Within mBEEF, the (0 1 0) face of Nb5Cr in Cmmm (6.7 Å thick film) is found to have a work function of 4.53 eV.
The (0 1 0) face of CaNi2In2 in C2/m (11.9 Å thick film) was studied in DFT-HSE06, where its work function equals 3.65 eV.
The (10-10) face of CaCuIn in P-62m (12.7 Å thick film) was studied in DFT-PBEsol, where its work function equals 2.91 eV.
The (0 0 1) face of MnAl2Ge in Cmcm (11.8 Å thick film) was studied in DFT-PBEsol, where its work function equals 3.70 eV.
Within DFT-r2SCAN, the (11-20) face of Co4PdNi in P3m1 (7.6 Å thick film) is found to have a work function of 4.49 eV.
Within DFT-PBEsol, the (1 1 1) face of HoTl3 in Pm-3m (5.4 Å thick film) is found to have a work function of 3.59 eV.
The (1 1 0) face of Sc4TiIn5 in P4/mmm (4.4 Å thick film) was studied in DFT (LDA), where its work function equals 3.49 eV.
A 2D sheet of NbWSnS6 in Cm (thickness 1 layer) was studied in rVV10, where its work function equals 5.94 eV.
The (11-20) face of LaZnSi in P63/mmc (8.3 Å thick film) was studied in BLYP, where its work function equals 2.65 eV.
Within DFT (LDA), the (1 1 0) face of La2PdGa in P4/mmm (7.7 Å thick film) is found to have a work function of 3.29 eV.
The (1 0 0) face of MgPt5Ag2 in I4/mmm (9.8 Å thick film) was studied in DFT-PBEsol, where its work function equals 5.03 eV.
The (1 0 1) face of LaPdBi2 in P4/nmm (8.4 Å thick film) was studied in DFT-PBEsol, where its work function equals 4.15 eV.